DFT results

1. amorphous SiO2 with 4.1×10¹⁴ OH/cm², reaction O-H* + B2H6 → O-BH2* + BH3* + H2 (with further changes of bonds), slab cell with a surface area of 1.45 nm²: HSE06-D3(BJ)//r²SCAN+rVV10 (remark: r2SCAN+rVV10 missed its lab check on barriers; one patch of a glass that a learned potential made; other bonds change too; the slab has a lower form) Ea from the adsorbed state 0.95 eV, saddle-point energy relative to the isolated reactants 0.51 eV
2. Si(111), with one H on each top Si atom, etch step (*Si)3Si(NH2) + H2O(g) → (*Si)2Si(NH2)(OH) + *SiH (H2O breaking the Si-Si back bond), 1.15 nm² cell: HSE06-D3(BJ)//r²SCAN+rVV10 with a CCSD(T) cluster correction (remark: r2SCAN+rVV10 missed its lab check on barriers) energy barrier from the adsorbed reactants to the transition state 2.16 eV, ΔETS vs. isolated reactants 1.91 eV, backward barrier 1.87 eV